Calculated properties

PtPdTe2Se2 in Pm, neutral Pt-on-Se antisite (next to 1 Pd and 2 Pt), 24-atom cell / DFT-PBE / density of electronic states g(E) within roughly 0.4 eV on either side of the Fermi level: 0.367 states/eV per atom
Fe3Pt2Pd3Ni4 in P2/m, #10, manganese dopant on a platinum site (MnPt), substituted fraction x = 1/4 / DFT-PBEsol / density of electronic states g(E) within roughly 0.4 eV on either side of the Fermi level: 0.917 states/eV per atom / degree of spin polarisation around EF: -45.69 % / total magnetization of the cell: 30.23 μB / largest on-site spin moment: 3.212 μB
ordered GaSb0.75P0.25 in P-43m, #215, tellurium dopant on an antimony site (TeSb), with 16.7% tellurium / DFT-PBE (remark: doubtful) / density of electronic states g(E) within roughly 0.4 eV on either side of the Fermi level: 0.202 states/eV per atom
MoN in P6_3/mmc, #194, neutral missing molybdenum atom (VMo) (site 2 of 2), 32-atom simulation cell / DFT-PBE / density of electronic states g(E) within roughly 0.4 eV on either side of the Fermi level: 0.418 states/eV per atom
ordered Hf0.5Ti0.5C in R-3m, #166, neutral hafnium-on-titanium antisite (HfTi), 28-atom simulation cell / DFT-PBEsol / density of electronic states g(E) within roughly 0.4 eV on either side of the Fermi level: 0.160 states/eV per atom
Si5CGe4 in I-4m2, Ga substituting for Si (site 3 of 3), 20% Ga / RPBE (remark: doubtful) / density of electronic states g(E) within roughly 0.4 eV on either side of the Fermi level: 0.171 states/eV per atom
TiTaSiGe in Pmm2, #25 / PBEsol+SOC / density of electronic states g(E) within roughly 0.4 eV on either side of the Fermi level: 0.524 states/eV per atom
MnS2 in Pa-3, #205, iron dopant on a manganese site (FeMn), with 12.5% iron / DFT-PBE / density of electronic states g(E) within roughly 0.4 eV on either side of the Fermi level: 0.492 states/eV per atom / degree of spin polarisation around EF: -91.26 % / total magnetization of the cell: 7.01 μB / largest on-site spin moment: 1.152 μB
InSb in Cmcm, neutral Sb vacancy (next to 6 In), 24-atom cell / DFT-r2SCAN / density of electronic states g(E) within roughly 0.4 eV on either side of the Fermi level: 0.402 states/eV per atom
Si7C in P-43m / DFT-PBEsol / density of electronic states g(E) within roughly 0.4 eV on either side of the Fermi level: 0.104 states/eV per atom / mixing enthalpy (reference states: C and Si, both in space group Fd-3m): 167.6 meV/atom
ζ′-Au5Sn, neutral missing tin atom (VSn), 24-atom simulation cell / DFT-r2SCAN / density of electronic states g(E) within roughly 0.4 eV on either side of the Fermi level: 0.294 states/eV per atom
WSiC2 in P3m1, #156, neutral carbon-on-silicon antisite (CSi) (site 2 of 2), 32-atom simulation cell / DFT-PBE / density of electronic states g(E) within roughly 0.4 eV on either side of the Fermi level: 0.355 states/eV per atom
TaNb3As2P2 in Pmm2, #25 / DFT-r2SCAN / density of electronic states g(E) within roughly 0.4 eV on either side of the Fermi level: 0.231 states/eV per atom
Fe2CoNiB2 in Cm, #8 / DFT-PBEsol / density of electronic states g(E) within roughly 0.4 eV on either side of the Fermi level: 0.870 states/eV per atom / degree of spin polarisation around EF: -38.39 % / largest on-site spin moment: 1.933 μB / energy relative to the composition-weighted average of Fe3NiB2 and Co3NiB2 in their Fmm2 forms: 6.376 meV/atom
ordered Zr0.5Ti0.5C in P4/mmm, #123, neutral zirconium-on-titanium antisite (ZrTi), 32-atom simulation cell / DFT (LDA) / density of electronic states g(E) within roughly 0.4 eV on either side of the Fermi level: 0.165 states/eV per atom
NbWTi2O8 in Pm, #6, fluorine dopant on an oxygen site (FO) (site 7 of 8), with 12.5% fluorine / DFT-r2SCAN / density of electronic states g(E) within roughly 0.4 eV on either side of the Fermi level: 0.473 states/eV per atom